DFT results

a shorted capacitor of wurtzite AlN (0001) between W(110) electrodes, 6 cation planes thick, bcc W strained to fit the film, abrupt single-domain model | TASK on r2SCAN+rVV10 geometries (remark: not checked against measurements; the film is so thin that its interfaces distort its middle) | normal component of the electric field within the film (negative if directed against the polarisation) 7.3 MV/cm
tetragonal P4mm BaTiO₃(001) ferroelectric capacitor with Pt(001) electrodes under short-circuit boundary conditions, thickness 16 cation planes, terminated by TiO₂ at the lower and BaO at the upper interface, face-centered cubic platinum strained to match the film, abrupt junctions, single domain, P spontaneously reversed to point to the top electrode | r2SCAN+rVV10 (remark: not checked against measurements) | normal component of the electric field within the film (negative if directed against the polarisation) 2.1 MV/cm
short-circuited W(110)/Pca2_1-Hf₀.₅Zr₀.₅O₂(001)/W(110) heterostructure, 8 cation planes thick, ordered alloy, bcc W strained to fit the film, abrupt single-domain model, polarization counted from cubic fluorite, with 1/6 O removed for each outermost cation at its top interface, polarized away from the top interface | PBEsol on r2SCAN+rVV10 geometries (remark: not checked against measurements) | normal component of the electric field within the film (negative if directed against the polarisation) 1.6 MV/cm
slab of hexagonal wurtzite AlN(0001) in contact on both sides with the B-terminated surface of short-circuited ZrB₂(0001) electrodes, 8 cation layers thick, AlB₂-type ZrB₂ strained to match the film, abrupt interfaces, single domain | r2SCAN+rVV10 (remark: not checked against measurements) | normal component of the electric field within the film (negative if directed against the polarisation) 8.0 MV/cm
tetragonal P4mm PbTiO₃(001) ferroelectric capacitor with Pt(001) electrodes under short-circuit boundary conditions, 25 cation planes thick, ending in TiO2, fcc Pt strained to fit the film, abrupt single-domain model | TASK on r2SCAN+rVV10 geometries (remark: not checked against measurements) | normal component of the electric field within the film (negative if directed against the polarisation) -1.0 MV/cm
a shorted capacitor of wurtzite AlN (0001) between Mo(110) electrodes, 6 cation planes thick, bcc Mo strained to fit the film, abrupt single-domain model | TASK on r2SCAN+rVV10 geometries (remark: not checked against measurements; the film is so thin that its interfaces distort its middle) | normal component of the electric field within the film (negative if directed against the polarisation) 5.4 MV/cm
a shorted capacitor of polar (Pca21) Hf0.5Zr0.5O2 (001) between Mo(110) electrodes, 6 cation planes thick, ordered alloy, bcc Mo strained to fit the film, abrupt single-domain model, polarization counted from cubic fluorite | TASK on r2SCAN+rVV10 geometries (remark: not checked against measurements; the film is so thin that its interfaces distort its middle) | normal component of the electric field within the film (negative if directed against the polarisation) -1.2 MV/cm
short-circuited Ru(0001)/Pca2_1-Hf₀.₅Zr₀.₅O₂(111)/Ru(0001) heterostructure, 6 cation planes thick, ordered alloy, at +1% biaxial strain, hcp Ru strained to fit the film, abrupt single-domain model, polarization counted from cubic fluorite | TASK on r2SCAN+rVV10 geometries (remark: not checked against measurements) | normal component of the electric field within the film (negative if directed against the polarisation) 1.4 MV/cm
ZrO₂(001) thin-film capacitor (monoclinic P21/c phase, Mo(110) electrodes, short-circuited), 8 cation planes thick, clamped to the polar phase's lattice, twofold axis a along the polar phase's long axis, bcc Mo strained to fit the film, abrupt single-domain model | TASK on r2SCAN+rVV10 geometries (remark: not checked against measurements) | abs(Ez) in the film 0.2 MV/cm
MFM capacitor at V = 0 (film: Pca21 Hf₀.₅Zr₀.₅O₂ (001), both electrodes: TiN (111) with Ti termination), abrupt-interface monodomain model, ordered alloy 8 cation planes thick, TiN (rock salt) epitaxially strained to the film, P vs. cubic fluorite, added O coverage of 1/2 per outermost cation at the upper interface, P toward the lower interface | RPBE on r2SCAN+rVV10 geometries (remark: not checked against measurements; the film became distorted at an interface) | normal component of the electric field within the film (negative if directed against the polarisation) -0.8 MV/cm
MFM capacitor at V = 0 (film: Pca21 HfO₂ (001), both electrodes: TaN (111) with Ta termination), abrupt monodomain MFM stack, ferroelectric of 8 cation layers, rs-TaN strained to its lattice, P with respect to cubic fluorite | r2SCAN+rVV10 (remark: not checked against measurements; an electrode reconstructed) | normal component of the electric field within the film (negative if directed against the polarisation) 3.8 MV/cm
short-circuited metal-insulator-metal stack (metal: Pt(111), insulator: wurtzite Al₀.₆₇Sc₀.₃₃N(0001)), 8 cation planes thick, ordered alloy with zigzag chains of the rarer cation, fcc Pt strained to fit the film, abrupt single-domain model, with 2/3 N added for each outermost cation at its top interface, polarized away from the top interface | TASK on r2SCAN+rVV10 geometries (remark: not checked against measurements; an electrode reconstructed) | normal component of the electric field within the film (negative if directed against the polarisation) -1.2 MV/cm